rhombohedral Ca3Au4Sn in R-3m, Ga substituting for Sn (Ga_Sn), 1 in 4 by r2SCAN -> lattice constant a 5.023 Å, lattice constant c 24.61 Å, mean distance from the doped site to its 14 nearest neighbours 3.202 Å, change in volume per atom -0.775 %
monoclinic Sn2Ge11Si3 in Pm by r2SCAN -> lattice constant a 7.043 Å, lattice constant b 4.060 Å, lattice constant c 13.47 Å
VWCr2 in P4/mmm, Hf substituting for W, 1 in 8 by r2SCAN -> lattice constant a 4.194 Å, lattice constant c 2.976 Å, mean distance from the doped site to its 8 nearest neighbours 2.620 Å, change in volume per atom 1.020 %
tetragonal Cs4KCuO2Se in P4/mmm by r2SCAN -> lattice constant a 5.944 Å, lattice constant c 8.771 Å
trigonal CaTlSbCl6 in P312 by HSE06 -> lattice constant a 7.076 Å, lattice constant c 6.989 Å, density 3.172 g/cm³, mean distance to the nearest neighbour 2.738 Å, shortest distance between two atoms 2.659 Å
triclinic Ca2Zn2Bi3 in P-1, Pb substituting for Bi (Pb_Bi) (next to 1 Bi, 6 Ca and 1 Zn), 1 in 12 by r2SCAN -> lattice constant a 4.568 Å, lattice constant b 8.762 Å, lattice constant c 10.50 Å, mean distance from the doped site to its 8 nearest neighbours 3.245 Å, change in volume per atom -0.318 %
tetragonal Zr5FeZn4 in P4/mmm by r2SCAN -> lattice constant a 3.305 Å, lattice constant c 16.50 Å, density 7.127 g/cm³, mean distance to the nearest neighbour 2.849 Å, shortest distance between two atoms 2.795 Å
hexagonal Zr2BiAs in P6_3/mmc, Cd substituting for Bi (Cd_Bi), 1 in 8 by r2SCAN -> lattice constant a 3.934 Å, lattice constant c 13.76 Å, mean distance from the doped site to its 6 nearest neighbours 3.077 Å, change in volume per atom -0.337 %